DFT results

TiN(001)/InP(001) interface with Ge substituted for In, 1.43×10¹⁴ cm⁻² by r2SCAN (remark: a nearly equal site gives another shift; an idealized interface; this method failed its lab check on Si and Ge) → energy at the In site in bulk InP relative to the main interface site 0.42 eV, substitutional impurity energy on the indium site in the sixth atomic plane of InP, referenced to the principal interface site 0.34 eV, relative energy E_rel at the indium site in the 4th atomic plane of InP (main interface site as reference) 0.03 eV, site preference energy for In substitution in the interface, measured from the main interface site 1.04 eV, site energy when replacing indium in the second atomic layer of InP, with the main interface site taken as zero 0.00 eV
KTa₀.₅Nb₀.₅O₃/SrHfO₃ heterojunction, pseudomorphic on SrHfO₃(001) by a dielectric-dependent hybrid with spin–orbit coupling → valence band offset ΔE_v (positive if lower in SrHfO₃) 0.607 eV, theoretical energy gap of KTa₀.₅Nb₀.₅O₃ 3.102 eV, theoretical energy gap of SrHfO₃ 6.437 eV
C in place of Ge at the interface of Al(001) on Ge(001), 1.55×10¹⁴ per cm² by r2SCAN (remark: another sort of site lies lower; an idealized interface; this method failed its lab check) → E_seg (from bulk Ge) -0.99 eV
interface between a-La₀.₇Al₀.₃O₁.₅ and GaN by r2SCAN (remark: a learned potential made the glass) → ρ (insulator) 5.406 g/cm^3, insulator ε_∞ 3.782